First-principles data

low-density a-InGaZnO₄ model with ρ = 5.24 g·cm⁻³, Ga atom (bonded to 4 O; 3.78 Å from the defect) at interstitial H (charge -1; as H on metal; nearest metals In at 1.9 Å, In at 2.1 Å, Ga at 3.1 Å, Zn at 3.3 Å and Zn at 3.5 Å)
functional: LAK on r2SCAN geometries
remark: such values missed their lab check; a learned potential made the glass; usually not the lowest form at this charge
⁷¹Ga C_Q: -14.1 MHz